L12 FePd$_{3}$ (space group No. 221), beryllium at the palladium position (BePd), substituted fraction x = 1/24
functional: PBEsol
electronic DOS in a window of about ±0.4 eV centered on the Fermi energy: 0.998 states/eV per atom
spin polarization near the Fermi level: -54.91 %
total spin magnetic moment of the cell: 32.84 μB
largest local magnetic moment (spin contribution): 3.301 μB

Hf5Al11 (space group P4mm), neutral Al vacancy (site 4 of 7), 32-atom cell
functional: HSE12
electronic DOS in a window of about ±0.4 eV centered on the Fermi energy: 0.281 states/eV per atom

Ba$_{4}$BiP (space group No. 123)
functional: r²SCAN
electronic DOS in a window of about ±0.4 eV centered on the Fermi energy: 0.608 states/eV per atom

FePtPd$_{2}$Ni$_{4}$ (space group No. 47), gold at the nickel position (AuNi) (next to 4 Ni, 4 Pd and 4 Pt), substituted fraction x = 1/16
functional: PBEsol
electronic DOS in a window of about ±0.4 eV centered on the Fermi energy: 1.159 states/eV per atom
spin polarization near the Fermi level: -42.17 %
total spin magnetic moment of the cell: 25.07 μB
largest local magnetic moment (spin contribution): 3.020 μB